Simulation summary

| Crystal | Symmetry | Functional | Remark | Result |
|---|---|---|---|---|
| LaMgSi | P4/nmm | r2SCAN | - | mean imaginary part of the interband dielectric function from 800 to 2500 nm 14 |
| ordered RhGe₀.₅Si₀.₅ | Pmn2₁ | r2SCAN | - | imaginary part of the interband dielectric function at 0.5 eV 24; imaginary part of the interband dielectric function at 0.75 eV 9.5; imaginary part of the interband dielectric function at 1 eV 7.0; imaginary part of the interband dielectric function at 1.25 eV 7.9; imaginary part of the interband dielectric function at 1.5 eV 8.9; imaginary part of the interband dielectric function at 2 eV 16 |
| InAsO4 | I41/amd | r2SCAN | - | band gap pressure coefficient 56.9 meV/GPa; computed dE_g/d ln V -8.23 eV; computed dE_g^dir/d ln V -8.03 eV; bulk modulus 145 GPa |
| MnFe₃Cr₂(PO₄)₆ | P1 | r2SCAN+U | - | electron DOS effective mass 6.7 mₑ; N_C (300 K) 4.3e+20 per cm³; separation between the lowest conduction band and the next one of the same spin 0.52 eV; opposite-spin CB edge relative to the overall CB minimum 0.55 eV; m_h* 16 mₑ; density-of-states mass m_d* for holes 6.5 mₑ |
| Sc₅Ge₂Bi₂ | Cmce | r2SCAN | - | Sc-3d N(E_F) per eV per Sc atom 1.09; Ge-4s N(E_F) per eV per Ge atom 0.004; Ge-4p N(E_F) per eV per Ge atom 0.047; Bi-6s N(E_F) per eV per Bi atom 0.004; Bi-6p N(E_F) per eV per Bi atom 0.055 |
| Tl₂Y₂PaSe₆ | C2/m | r2SCAN+rVV10 | - | Pa magnetic moment 0.96 Bohr magnetons |
| ordered HfNi₂Ga₀.₅Al₀.₅ | P3̄m1 | r2SCAN | metallic, and in good metals electrons carry most of the heat | B/G 2.24; longitudinal wave velocity 5.21 km/s; transverse sound velocity 2.75 km/s; Debye velocity 3.08 km/s; θ_D 379 K; κ_L,min 1.0 W/m-K |
| BaUO₂(PO₄)F | P2₁/c | r2SCAN | - | B/G 1.97; longitudinal wave velocity 4.16 km/s; transverse sound velocity 2.29 km/s; Debye velocity 2.55 km/s; θ_D 307 K; κ_L,min 0.79 W/m-K |